{"compound": "In-Ga-Zn oxide (amorphous, 3:1:1 metal atomic ratio)", "system": "Zn atom (bonded to 4 O; 3.76 Å from the defect) at an O vacancy (charge +2; the missing O was bonded to 2 In and 1 Zn; nearest metals In at 2.6 Å, In at 2.6 Å, Zn at 2.9 Å, Ga at 3.1 Å and In at 3.5 Å)", "method": "HSE06 on r2SCAN geometries", "remark": "such values missed their lab check; a learned potential made the glass; includes a lasting rearrangement of the glass; the sign means little, as η is near 1", "quadrupole coupling C_Q of ⁶⁷Zn [MHz]": -21.5}
{"compound": "In-Ga-Zn oxide (amorphous, 5:1:3 metal atomic ratio)", "system": "Zn atom (bonded to 4 O; 3.53 Å from the defect) at an O vacancy holding one H (charge +1; as H on metal; the missing O was bonded to 1 Ga and 2 Zn; nearest metals Ga at 1.9 Å, Zn at 2.0 Å, Zn at 2.3 Å, In at 3.0 Å and Ga at 3.4 Å)", "method": "HSE06 on r2SCAN geometries", "remark": "such values missed their lab check; a learned potential made the glass", "quadrupole coupling C_Q of ⁶⁷Zn [MHz]": 41.0}
{"compound": "In-Ga-Zn oxide (amorphous, 5:1:6 metal atomic ratio)", "system": "Zn atom (bonded to 4 O; 3.09 Å from the defect) at an O vacancy holding one H (charge -1; as H on metal; the missing O was bonded to 1 In, 1 Ga and 1 Zn; nearest metals Ga at 1.6 Å, In at 2.2 Å, Zn at 2.9 Å, In at 3.3 Å and In at 3.5 Å)", "method": "r2SCAN meta-GGA", "remark": "such values missed their lab check; a learned potential made the glass; it may ionize in a larger cell; metals trap two of the electrons, and in HSE06 such forms are almost never as stable as charge +1", "quadrupole coupling C_Q of ⁶⁷Zn [MHz]": -17.4, "field-gradient asymmetry η": 0.43}
{"compound": "amorphous InGaZnO4 of low density (4.75 g/cm³)", "system": "Zn atom (bonded to 4 O at 1.89 to 2.03 Å), defect-free, quenched sample 2", "method": "LAK on r2SCAN geometries", "remark": "such values missed their lab check; a learned potential made the glass; the sign means little, as η is near 1", "quadrupole coupling C_Q of ⁶⁷Zn [MHz]": -19.3}
{"compound": "In-Ga-Zn oxide (amorphous, 2:2:1 metal atomic ratio)", "system": "Zn atom (bonded to 5 O; 2.47 Å from the defect) at interstitial H (charge -1; as a hydroxyl; nearest metals Zn at 2.5 Å, Ga at 2.5 Å, In at 2.8 Å, Zn at 2.8 Å and In at 3.0 Å)", "method": "HSE06 on r2SCAN geometries", "remark": "such values missed their lab check; a learned potential made the glass; metals trap two of the electrons, and in HSE06 such forms are almost never as stable as charge +1", "quadrupole coupling C_Q of ⁶⁷Zn [MHz]": 11.1}
{"compound": "a-In-Zn-O (cation ratio In:Zn = 1:5)", "system": "Zn atom (bonded to 5 O at 1.93 to 2.34 Å), defect-free, quenched sample 2", "method": "HSE06 on r2SCAN geometries", "remark": "such values missed their lab check; a learned potential made the glass", "quadrupole coupling C_Q of ⁶⁷Zn [MHz]": -21.3}
{"compound": "a-In-Zn-O (cation ratio In:Zn = 1:3)", "system": "Zn atom (bonded to 3 O at 1.89 to 1.94 Å), defect-free, quenched sample 2", "method": "LAK on r2SCAN geometries", "remark": "such values missed their lab check; a learned potential made the glass", "quadrupole coupling C_Q of ⁶⁷Zn [MHz]": 46.7}
{"compound": "a-Ga-Zn-O (cation ratio Ga:Zn = 2:1)", "system": "Zn atom (bonded to 4 O; 2.85 Å from the defect) at interstitial H (charge +1; as a hydroxyl; nearest metals Ga at 2.4 Å, Zn at 2.5 Å, Ga at 2.7 Å, Ga at 2.8 Å and Zn at 2.8 Å)", "method": "LAK on r2SCAN geometries", "remark": "such values missed their lab check; a learned potential made the glass", "quadrupole coupling C_Q of ⁶⁷Zn [MHz]": 33.5}
{"compound": "In-Ga-Zn oxide (amorphous, 1:1:4 metal atomic ratio)", "system": "Zn atom (neighbours O at 2.02, 2.04, 2.08, 2.13, 2.35 and 2.36 Å; nearest metal Zn at 2.71 Å; 2.47 Å from the defect) at interstitial H (charge +1; as a hydroxyl; nearest metals Zn at 2.4 Å, Zn at 2.4 Å, Zn at 2.5 Å, Zn at 2.7 Å and Zn at 2.8 Å)", "method": "HSE06 on r2SCAN geometries", "remark": "such values missed their lab check; a learned potential made the glass", "quadrupole coupling C_Q of ⁶⁷Zn [MHz]": -17.4, "field-gradient asymmetry η": 0.23}
{"compound": "a-In-Zn-O (cation ratio In:Zn = 1:2)", "system": "Zn atom (bonded to 4 O at 1.95 to 2.09 Å), defect-free, quenched sample 1", "method": "r2SCAN with semicore states", "remark": "such values missed their lab check; a learned potential made the glass", "quadrupole coupling C_Q of ⁶⁷Zn [MHz]": 12.3}
{"compound": "a-In-Zn-O (cation ratio In:Zn = 1:1)", "system": "Zn atom (bonded to 4 O; 3.23 Å from the defect) at an O vacancy holding one H (charge -1; as H on metal; the missing O was bonded to 2 In and 1 Zn; nearest metals In at 1.6 Å, In at 1.8 Å, Zn at 2.3 Å, In at 3.2 Å and In at 3.3 Å)", "method": "HSE06 on r2SCAN geometries", "remark": "such values missed their lab check; a learned potential made the glass; the structure isn't a minimum in HSE06; it may ionize in a larger cell; metals trap two of the electrons, and in HSE06 such forms are almost never as stable as charge +1", "quadrupole coupling C_Q of ⁶⁷Zn [MHz]": 29.7}
{"compound": "amorphous In-Ga-Zn oxide (In:Ga:Zn = 4:1:1)", "system": "Zn atom (bonded to 4 O and 1 H; to 4 O without the defect; 2.01 Å from the defect) at interstitial H (charge -1; as H on metal; nearest metals In at 1.9 Å, Zn at 2.0 Å, In at 2.0 Å, Ga at 3.2 Å and In at 3.5 Å)", "method": "r2SCAN meta-GGA", "remark": "such values missed their lab check; a learned potential made the glass; usually not the lowest form at this charge", "quadrupole coupling C_Q of ⁶⁷Zn [MHz]": -16.3, "field-gradient asymmetry η": 0.57}